Task: estimate the a learned potential, on a structure that the potential relaxed and DFT didn't result for triclinic AlHC2O6 (P1).
Answer: V_MLIP (MLIP-relaxed geometry, not DFT-relaxed) 8.94 Å³ per atom, energy of formation ΔEf from a machine-learned interatomic potential at the geometry optimized with that potential rather than DFT -1.881 eV per atom and MLP-predicted formation energy with respect to competing phases for a structure relaxed by the MLP only, without DFT 61 meV per atom